- interstitial-type H defect near the boundary of non-crystalline La$_2$O$_3$ on non-crystalline HfO$_2$, on the a-HfO$_2$ side, 2.6 Å from interface 1, bonds: 1 O at charge +1, 1 Hf and 2 La at charge -1: TASK (remark: one site in one model; not converged with the cell's size; its depth differs with its charge; the same calculation in HSE06 missed its lab check) E(+1/-1) − E$_V$, with E$_V$ of amorphous La$_2$O$_3$ 2.45 eV